Computed values

| formula | symmetry | method | remark | E_form [eV atom⁻¹] | expt. |
|---|---|---|---|---|---|
| K2SrMgP2 | P-4m2, tetragonal | DFT (r2SCAN) | - | -0.76 | - |
| NbRuPt2 | P4/mmm | DFT (PBEsol) | - | -0.56 | - |
| Li2InAlSe2S2 | C2, monoclinic | PET-MAD-S 1.6 (machine-learned potential) | - | -1.24 | - |
| LiBiF4 | I41/amd, tetragonal | hybrid DFT (HSE06) | - | -2.57 | - |
| ScAgCuSn | F-43m, cubic | DFT-LDA | doubtful: it includes the strain energy of another functional's geometry | -0.33 | - |
| CaZn2SSe2 | I-4m2, tetragonal | hybrid DFT (HSE06) | - | -1.17 | - |
| SrBe2As2 | I4/mmm, tetragonal | PBEsol+D3 | doubtful: it includes the strain energy of another functional's geometry | -0.62 | - |
| LaCd | Cmcm, orthorhombic | DFT-LDA | doubtful: it includes the strain energy of another functional's geometry | -0.25 | - |
| Ga2Zn | C2/m, monoclinic | hybrid DFT (HSE06) | - | 0.05 | - |
| CuAsTe | Pmn21, orthorhombic | DFT (PBEsol) | - | 0.04 | - |
| NiTiAl2 | P3m1, trigonal | DFT (PBEsol) | - | -0.19 | - |
| Zn3GaO4 | I-42m, tetragonal | DFT-LDA | - | -1.61 | - |
| Ca4AsTe2Cl | I4/mmm, tetragonal | DFT (PBEsol) | - | -1.64 | - |
| Ga2Al4P3As3 | P3m1, trigonal | rev-vdW-DF2 | doubtful: it includes the strain energy of another functional's geometry | -0.48 | - |
| K4Pd2SO5 | Cm, monoclinic | optPBE-vdW | - | -1.00 | - |
| IrPtCu2 | P4mm, tetragonal | DFT (r2SCAN) | - | 0.05 | - |
| La2YTi | Pmmm, orthorhombic | r2SCAN+SOC | - | 0.23 | - |
| Ba2MgS2BrCl | I4mm, tetragonal | MS1 | - | -2.18 | - |
| HfSi | P63/mmc, hexagonal | r2SCAN-L | doubtful: it includes the strain energy of another functional's geometry | -0.18 | HfSi (Pnma): formation enthalpy = -34 kcal/mol (298 K, listed as formation energy) |
| Au3PtGa4 | P4/mmm, tetragonal | DFT (r2SCAN) | - | -0.12 | - |
| CdP4 | P21/c, monoclinic | r2SCAN+D4 | - | -0.14 | - |
| Sc2WN4 | Fddd | DFT-LDA | - | -1.41 | - |
| HfZr2CN2 | Imm2, orthorhombic | DFT-LDA | doubtful: it includes the strain energy of another functional's geometry | -1.98 | - |
| WVN | P3m1, trigonal | SOGGA | - | -0.59 | - |
| MgRhCuGa | F-43m, cubic | DFT (PBEsol) | - | -0.37 | - |
| Na2HgSiSe4 | I-42m, tetragonal | hybrid DFT (HSE06) | - | -0.75 | - |
| HfRuIrIn | F-43m, cubic | mBEEF | - | -0.68 | - |
| LaNiSiN | P4/nmm | MS-PBEl | doubtful: it includes the strain energy of another functional's geometry | -1.04 | - |
| MgCuZn2O4 | Pmm2, orthorhombic | r2SCAN-L | doubtful: it includes the strain energy of another functional's geometry | -1.51 | - |
| SrCa3Ag6Ga2 | R3m, rhombohedral | hybrid DFT (HSE06) | - | -0.28 | - |
| RbKSb2F8 | C2, monoclinic | PET-MAD-S 1.6 (machine-learned potential) | - | -2.72 | - |
| K2AuLiS2 | C2/m, monoclinic | hybrid DFT (HSE06) | doubtful: it includes the strain energy of another functional's geometry | -1.00 | - |